{"formula": "pristine (100) surface of TiN", "case": "reaction MoO2(acac)2 → C10H13MoO6* + H* (by C-H scission, on the surface's metal atoms; MoO2(acac)2 = bis(acetylacetonato)dioxomolybdenum), 1.78 nm² cell", "xc": "rev-vdW-DF2//r2SCAN+rVV10", "remark": "not checked against measurements", "reaction energy (from the separated reactants to the adsorbed products) [eV]": -4.22}